Within r2SCAN, a (100)-oriented surface of tetragonal YCuOSe in P4/nmm (7.7 Å film) is found to have a CBM depth below vacuum of 2.25 eV.

A two-dimensional crystal of monoclinic ZrTi2Se6 in C2/m (1 layer) was studied in r2SCAN+D3(BJ), where its CBM depth below vacuum equals 5.41 eV.

A (11-20)-oriented surface of trigonal BaIrSbO6 in P312 (8.0 Å film) was studied in BLYP, where its CBM depth below vacuum equals 4.88 eV.

A (010)-oriented surface of orthorhombic Ag2ClBr in Fmm2 (11.8 Å film) was studied in LDA, where its CBM depth below vacuum equals 4.68 eV.

The (001) surface of Pb2O3 in Pnma (8.8 Å film) was studied in WC, where its CBM depth below vacuum equals 4.11 eV.

A (001)-oriented surface of CaGeO3 perovskite in Pnma (7.9 Å film) was studied in PBEsol, where its CBM depth below vacuum equals 4.46 eV.

Within LDA, a (010)-oriented surface of monoclinic Mg6S5Se in C2/m (16.6 Å film) is found to have a CBM depth below vacuum of 3.86 eV.

The (11-20) surface of KCdBiCl6 in P312 (10.4 Å film) was studied in r2SCAN, where its CBM depth below vacuum equals 3.73 eV.

Within SCAN+rVV10, a (001)-oriented surface of tetragonal Sc2MoO6 in P42/mnm (18.5 Å film) is found to have a CBM depth below vacuum of 2.50 eV.

Within rev-vdW-DF2, a two-dimensional crystal of γ-H4NBr in P4/nmm (1 layer) is found to have a CBM depth below vacuum of 2.66 eV.

A two-dimensional crystal of rhombohedral LaH2Cl in R-3m (2 layers) was studied in HSE06+D3, where its CBM depth below vacuum equals 3.43 eV.

Within r2SCAN+rVV10, a (11-20)-oriented surface of rhombohedral In3Ga2As4Sb in R3m (6.4 Å film) is found to have a CBM depth below vacuum of 4.54 eV.